DFT results

formula	space group	case	method	magnetic moment per atom [μ_B/atom]
TiV₃Te₈	R3̄m	↑↑↓	rVV10+SOC	0.1
MnZn₂WO₆	P1	↑↑↓	optPBE-vdW	0.2